DFT results

compound & symmetry & theory & result \\
\hline
hexagonal Zr$_{2}$TaN$_{3}$ & P6$_{3}$/mmc & r2SCAN & formation enthalpy -1.67 eV per atom \\
SrCaFeNbO6 & Cc & r2SCAN & max. AM spin splitting 0.45 eV; mean altermagnetic band splitting 0.093 eV; energy gain of the most stable altermagnetic configuration over the lowest non-altermagnetic one 19.8 meV per magnetic atom \\
triclinic ZrMoO$_{5}$ & P$\bar{1}$ & r2SCAN+rVV10 & average volume per atom 12.1 Å³ per atom \\
BeB2C2 & P-3m1 & r2SCAN & compression modulus 121 GPa \\